orthorhombic Ti$_3$TaAl$_8$ (space group Imm2, orthorhombic) was studied in PET-OMat-S (machine-learned potential), where its G$_{Hill}$ equals 73.57 GPa, its isotropic Young's modulus in the Voigt–Reuss–Hill (VRH) scheme equals 180.9 GPa, its polycrystalline Poisson's ratio ν (Hill average) equals 0.229, its isotropic aggregate V$_P$ equals 6.693 km s⁻¹, its S-wave velocity of the polycrystalline material equals 3.966 km s⁻¹ and its Debye characteristic temperature from elastic data equals 519.1 K.

A 2D sheet of TiSnS$_4$ (+4.8% biaxial strain in its plane) was studied in HSEsol, where its EA equals 6.32 eV.

Within DFT-HSE06, diamond (C) is found to have a calculated smallest direct gap of 6.990 eV. In experiments on C (Fd-3m), the smallest direct gap is 7.3 eV (diamond, Γ25'v to Γ15c).

Within DFT-PBEsol, In2PSb (space group R3m) (-0.8% biaxial strain in the (11-20) plane) is found to have a lattice parameter a of 4.359 Å, a cell parameter along the c axis of 21.41 Å, a density of 5.369 g/cm³, an average nearest-neighbor distance ⟨d$_{NN}$⟩ of 2.608 Å, a minimum first-shell coordination distance d$_{min}$ of P of 2.534 Å and a longest P–neighbour distance in the first coordination sphere of 2.631 Å.

rhombohedral SnHgSeTe (space group R3m, rhombohedral) was studied in DFT (LDA) (remark: without LO-TO splitting), where its top zone-centre optical mode equals 130 1/cm.

Within PET-OMat-S (machine-learned potential), monoclinic Nb$_4$VN$_5$ (space group C2/m, monoclinic) (remark: not the ground state) is found to have a formation energy from the elements of -0.93 eV/atom.

orthorhombic Ba$_3$Ti$_2$SnO$_9$ (space group Cmmm, orthorhombic) was studied in DFT-PBE, where its mean atomic volume equals 13.5 Å³ per atom.

Within PBE+D3(BJ), SnMoS4 (space group P-6m2) (-0.75% biaxial strain in the (0001) plane) is found to have a lattice strain perpendicular to the (0001) planes of 0.273 %.